DFT results

germanium(IV) sulfide (P4_2/nmc, #137)
functional: r2SCAN+D3(BJ)
lowest optical phonon at the zone centre (negative if imaginary): 26.35 cm⁻¹
mean lattice thermal conductivity at 300 K: 26.07 W/(m K)
lattice thermal conductivity across the c axis at 300 K: 38.50 W/(m K)
lattice thermal conductivity along the c axis at 300 K: 1.223 W/(m K)
mean lattice thermal conductivity at 300 K with a single isotope of each element: 27.63 W/(m K)

scandium orthoniobate (I4_1/a, #88)
functional: G0W0+BSE
binding energy of the lowest direct exciton: 0.670 eV
energy of the lowest bright exciton: 4.721 eV
refractive index at 589 nm with excitons: 2.357